[r²SCAN] CaMnFeGe2 (space group Cmme): heat of formation = -0.40 eV per atom
[PBE] Cs5GdS4 (space group P-4m2): density = 3.43 g/cm^3, energy relative to competing phases = 48 meV atom⁻¹, crystal binding energy relative to isolated atoms = 3.26 eV per atom
[PBE] CrPt5As (space group P4/mmm): volume = 16.1 Å³ per atom
[r²SCAN+rVV10] PmSmN2 (space group R-3m): volume = 16.3 Å³ per atom
[BEEF-vdW] Th2Ru3Ir3B4 (space group Imm2): density = 13.83 g/cm^3, N(E_F) = 0.35 per eV per atom
[r²SCAN] PdAu2In3 (space group Cmcm): bulk modulus B = 87 GPa
[r²SCAN+U] CsBiFe2O5 (space group Pmc21): heat of formation = -1.60 eV per atom
[r²SCAN] FeVO3 (space group C2/m): maximum on-site magnetic moment = 3.53 μB, J_s = 0.69 T, unsigned degree of spin polarisation at E_F = 100 %, FM stabilisation energy against the most favourable competing order = -51.6 meV per magnetic atom; vs measured: FeVO3 (phase not stated): saturation moment per atom = 0.03 μB (4.2 K, at 11 kG, weak net moment, vibrating coil magnetometer)
[r²SCAN+rVV10] MnGaGe (space group P4/nmm): heat of formation = -0.14 eV per atom
[r²SCAN] MnCoAlB2 (space group Cmcm): heat of formation = -0.34 eV per atom
[r²SCAN] Na2LiNbO4 (space group P21): energy relative to competing phases = 50 meV atom⁻¹
[r²SCAN] BaZn2Sb2 (space group Pnma): heat of formation = -0.67 eV per atom